Computed values

compound & symmetry & case & functional & remark & result \\
\hline
trigonal Ba$_{3}$Sr$_{2}$In$_{4}$ & P$\bar{3}$m1 & Hf on the Sr site, 1 in 8 & r2SCAN & - & lattice constant a 5.881 Å; lattice constant c 11.15 Å; mean distance from the doped site to its 14 nearest neighbours 3.665 Å; change in volume per atom -2.497 % \\
CsRbCd2SbAs & Imm2 & - & PBEsol+D3(BJ) & doubtful: it includes the strain energy of another functional's geometry & energy of mixing from CsRbCd2Sb2 and CsRbCd2As2 in the P4mm structure 10.97 meV/atom \\
Sc3BiTe2 & I4/mmm & - & HSE06 & - & computed band gap 0.0 eV \\
rhombohedral Sc$_{5}$N$_{4}$ & R$\bar{3}$m & - & MVS & - & density of states within about 0.4 eV of the Fermi level 0.306 states/eV per atom \\
MgCdTe2 & Cm & - & HSE06 & - & computed widest gap near the Fermi level 2.322 eV; computed gap between filled and empty levels 2.322 eV \\
Fr4RbBr5 & Immm & (010) surface, 7.3 Å film & PBEsol & - & ionization energy 5.6 eV \\
orthorhombic AlGaO$_{2}$ & Imm2 & - & r²SCAN0 & doubtful: it includes the strain energy of another functional's geometry & energy of mixing from GaO and AlO in the Immm structure -54.89 meV/atom \\
tetragonal ZnTiN$_{2}$ & I$\bar{4}$2d & neutral interstitial F atom, 40-atom cell, from the pure elements & HSE06 & doubtful: it includes the strain energy of another functional's geometry & formation energy 0.8 eV \\